Simulation summary

CH<sub>3</sub>CHCH<sub>2</sub> adsorbate on the Si-terminated (011) surface of PtSi (axis setting b < a < c) precovered with 12.7 Pt atoms per nm², in-plane cell area 1.58 nm²
functional: optB88-vdW//rev-vdW-DF2
remark: the same calculation in rev-vdW-DF2 missed its lab check on clean surfaces; the surface itself rearranges; the layer rearranges into a lower form than its reference; the layer has a lower arrangement that the search missed; the layer is metastable
adsorption energy E<sub>ads</sub> (negative = bound): -1.26 eV

alpha-aluminum(III) oxide, technetium-for-aluminum substitution, charge 0, spin 1, about C1 symmetry, nucleus: Al with 6 O at 1.85 to 1.98 Å, 3.51 Å from the atom with the most spin
functional: DD-PBE0 on HSE06 geometries
remark: the isotropic part lacks core polarization
isotropic ²⁷Al HFCC: 5.19 MHz
²⁷Al anisotropic hyperfine constant b (A∥ = a + 2b): 0.74 MHz